Calculated properties

[GGA-PBE] hexagonal NbN [P6₃mc]: density of states at the Fermi level = 0.291 states/eV per atom, mean carrier speed at the Fermi energy = 3.124 10⁵ m/s, E − E(P63/mmc) = 359.5 meV/atom
[LDA (VWN)] tetragonal CePd₂Si₂ [I4/mmm], (001) plane strained biaxially by -2.4%: density of states at the Fermi level = 1.245 states/eV per atom
[SCAN] rhombohedral In₂PSb [R-3m]: density of states at the Fermi level = 0.476 states/eV per atom
[optB88-vdW] monoclinic AuSbS₂ [C2/m], under an applied pressure of 1 GPa: density of states at the Fermi level = 0.228 states/eV per atom, mean carrier speed at the Fermi energy = 8.010 10⁵ m/s
[r²SCAN] cubic CaHg₅ [F-43m] (remark: doubtful): density of states at the Fermi level = 0.541 states/eV per atom
[GGA-PBEsol] AuPd2 [P-3m1], on the lattice of AuAg2: density of states at the Fermi level = 1.694 states/eV per atom, mean carrier speed at the Fermi energy = 2.511 10⁵ m/s
[LDA] cubic PdNiSi [F-43m]: density of states at the Fermi level = 0.551 states/eV per atom, mean carrier speed at the Fermi energy = 7.271 10⁵ m/s, C11 = 207.8 GPa, C12 = 177.7 GPa, C44 = -7.69 GPa
[optB88-vdW] InGaAsSb [R3m], +3% biaxial strain in the (10-10) plane, other dimensions held: density of states at the Fermi level = 0.132 states/eV per atom, strain energy = 16.50 meV/atom, mean in-plane stress (negative in compression) = 2.670 GPa
[PBE+D3(BJ)] ReSSe [R3m]: density of states at the Fermi level = 0.705 states/eV per atom, mean carrier speed at the Fermi energy = 3.717 10⁵ m/s
[r2SCAN+rVV10] ReSTe [R3m]: density of states at the Fermi level = 0.875 states/eV per atom, mean carrier speed at the Fermi energy = 3.021 10⁵ m/s
[GGA-PBE] tetragonal BaCaTiNbO₆ [P4mm], under an applied pressure of 10 GPa: density of states at the Fermi level = 0.201 states/eV per atom
[GGA-PBEsol] tetragonal TiCo [P4/nmm]: density of states at the Fermi level = 1.046 states/eV per atom, mean carrier speed at the Fermi energy = 2.058 10⁵ m/s, spin polarisation near the Fermi level = -17.62 %, largest local spin magnetic moment μ_spin = 1.037 μ_B
[r²SCAN] cubic VMn [Pm-3m]: density of states at the Fermi level = 0.225 states/eV per atom, mean carrier speed at the Fermi energy = 6.391 10⁵ m/s
[PBE+D3(BJ)] tetragonal Al₃Sn [I4/mmm]: density of states at the Fermi level = 0.394 states/eV per atom, mean carrier speed at the Fermi energy = 13.51 10⁵ m/s
[LDA] trigonal NbWS₃Se [P3m1]: density of states at the Fermi level = 0.453 states/eV per atom
[GGA-PBEsol] hexagonal MoP [P6₃/mmc], +3% uniaxial strain parallel to [1-100] (remark: doubtful): density of states at the Fermi level = 0.464 states/eV per atom
[GGA-PBE] tetragonal Bi₂Ga₂AlN₅ [I-4m2], in the In₂Ga₂AlN₅ lattice: density of states at the Fermi level = 0.241 states/eV per atom
[PW91] trigonal PtAu₃Bi₂Sn₂ [P3m1], under an applied pressure of 1 GPa: density of states at the Fermi level = 0.434 states/eV per atom
[GGA-PBEsol] orthorhombic Nb₃CrN₄ [Imm2], (010) plane strained biaxially by -1%: density of states at the Fermi level = 0.365 states/eV per atom, strain energy = 4.622 meV/atom, mean in-plane stress (negative in compression) = -7.502 GPa
[WC] trigonal AlGa₃N₂P₂ [P3m1]: density of states at the Fermi level = 0.106 states/eV per atom
[rSCAN] TaWGe2Si2 [Cm]: density of states at the Fermi level = 0.234 states/eV per atom
[GGA-PBEsol] TiNbSe4 [Cmmm]: density of states at the Fermi level = 0.515 states/eV per atom
[GGA-PBE] PtRu2GaAl2 [Cmmm]: density of states at the Fermi level = 0.219 states/eV per atom
[GGA-PBEsol] monoclinic Pt₃Cd₄ [C2/m], (001) plane strained biaxially by -1.5%: density of states at the Fermi level = 0.418 states/eV per atom
[WC] hexagonal MoGeC₂ [P6₃mc], under an applied pressure of 6 GPa: density of states at the Fermi level = 0.220 states/eV per atom
[LDA (VWN)] orthorhombic MoVSi₂ [Cmmm], in the TiVSi₂ lattice: density of states at the Fermi level = 0.830 states/eV per atom, mean carrier speed at the Fermi energy = 4.687 10⁵ m/s
[rVV10] tetragonal PbRu₂HfO₆ [P4/mmm]: density of states at the Fermi level = 0.621 states/eV per atom
[RPBE] W [Im-3m]: density of states at the Fermi level = 0.406 states/eV per atom
[GGA-PBEsol] orthorhombic Ni₂SiAs [Pmn2₁], in the Ni₂GaAs lattice (remark: doubtful): density of states at the Fermi level = 0.467 states/eV per atom
[LDA] tetragonal Cs₂ZrF₄Br₂ [P4/mmm]: density of states at the Fermi level = 0.417 states/eV per atom
[GGA-PBEsol] cubic SrNbO₃, +2.4% (001) biaxial strain, out-of-plane dimension fixed (remark: doubtful: the k-mesh, or the interpolation on it, may be too coarse): density of states at the Fermi level = 0.255 states/eV per atom
[PBE+D3] Pb2CGe [R3m], +3.6% shear strain between [0001] and [1-100]: density of states at the Fermi level = 0.240 states/eV per atom, strain energy = 2.255 meV/atom, shear stress τ = 0.754 GPa